When Zr12AgIn3 (P4/mmm, tetragonal) is calculated with r²SCAN, the shear modulus is 46.2 GPa, the Young's modulus is 120 GPa, the Poisson ratio is 0.30, the density is 7.29 g/cm³, the hydrostatic bulk modulus is 99.8 GPa and the universal anisotropy index is 0.46.

We ran r2SCAN+U on FePdPt2O6 (Cmmm, orthorhombic) and found that its largest spin moment within a sphere is 3.54 μB.

When RbGdS2 (R-3m, rhombohedral) is calculated with r2SCAN+rVV10, the distance to the next valence band of its spin is 0.00 eV.

We ran r2SCAN+rVV10 on La6PtSe2S3 (C2/m) and found that its width of hyperbolic range is 0.00 eV and its mean interband ε2 from 800 to 2500 nm is 26.

When BaCuO2 (C2/m) is calculated with r2SCAN+U, the quadrupole coupling size (Cu) is 106 MHz, the highest NQR line (Cu) is 53.5 MHz, the field gradient Vzz (O) is -7.46 ×10²¹ V/m², the field gradient's asymmetry (O) is 0.65, the quadrupole coupling size (O) is 4.62 MHz and the highest NQR line (O) is 1.30 MHz.

When Sr2ZnO2BrCl (I4mm, tetragonal) is calculated with r²SCAN, the mean Bader basin volume (Sr) is 17.1 Å³, the mean Bader basin volume (Zn) is 9.7 Å³, the mean Bader basin volume (O) is 13.3 Å³, the mean Bader basin volume (Br) is 34.4 Å³ and the mean Bader basin volume (Cl) is 29.1 Å³.

We ran r²SCAN on Ba3Sr2Al5Sn (P-6m2, hexagonal) and found that its elastic constant (C11) is 60.4 GPa, its elastic constant (C12) is 22.0 GPa, its elastic constant (C13) is 21.2 GPa, its elastic constant (C33) is 59.8 GPa and its elastic constant (C44) is 21.4 GPa.

When ScTe4 (P4/mcc) is calculated with r2SCAN+rVV10, the calculated band gap with spin-orbit coupling is 0.00 eV.

We ran HSE on Tl3DyY2Se6 (C2/m) (remark: 4f levels left out) and found that its calculated band gap is 1.7 eV.

We ran r2SCAN+U shifted to the HSE06 gap on Rb3CeBr6 (P2_1/c, monoclinic) and found that its refractive index at long wavelengths is 1.57, its electronic permittivity is 2.48, its refractive index at 589 nm is 1.59, its birefringence at long wavelengths is 0.005, its birefringence at 589 nm is 0.006 and its Abbe number is 52.

When Li2ZrGeSe4 (P2/m) is calculated with r²SCAN, the energy above hull is 40 meV/atom, the cohesive energy is 4.03 eV/atom and the density is 4.84 g/cm³.

We ran r²SCAN on CeThSn6 (P4/mmm, tetragonal) and found that its formation energy is -0.5 eV per atom.